DFT results

Calculations on stannite CdAg2GeSe4 with GGA-PBEsol yield an elastic constant C44 of 20.71 GPa, a highest zone-centre vibration of the computed cell of 260.8 cm⁻¹, a Poisson's ratio (Hill average) of 0.379, a longitudinal speed of sound in a polycrystal of 3.630 km/s, a transverse speed of sound in a polycrystal of 1.603 km/s and an elastic Debye temperature of 182.6 K.
Calculations on CsIBr2 (P63/mmc, no. 194) with GGA-PBEsol yield an elastic constant C44 of -0.27 GPa.